Simulation summary

## Al4As3 in R-3m, on the lattice of Sn4As3
r2SCAN results
remark: doubtful
average DOS within approximately ±0.2 eV of the Fermi level: 0.351 states/eV per atom

## LiPdGa2 in Fm-3m, +2.4% biaxial strain in the (001) plane, other dimensions held
r2SCAN results
remark: without LO-TO splitting
top zone-centre optical mode: 333 cm-1

## Na3B2V3O12 in P31m
PBE+U results
unit cell dimension a: 8.264 Å
lattice parameter c: 4.858 Å

## HfZr2SiO8 in Amm2
PBEsol results
volume: 10.6 A^3/atom

## Li2TeO3 in Cc
LDA results
Hill shear modulus: 26.25 GPa
isotropic Young's modulus in the Voigt–Reuss–Hill (VRH) scheme: 68.71 GPa
isotropic Poisson ratio (VRH): 0.308
longitudinal sound velocity v_l (polycrystalline): 4.605 km s⁻¹
shear sound speed (polycrystalline): 2.423 km s⁻¹

## Hf2ZrGeO8 in Cm
mBJ results
electron band mass: 1.27 m0

## CuBiCl4 in C2/m
PET-MAD-S 1.6+D3(BJ) (machine-learned potential) results
volume: 24.9 A^3/atom

## Cd2SeSO8 in Amm2
HSE06 results
computed band-gap energy: 4.20 eV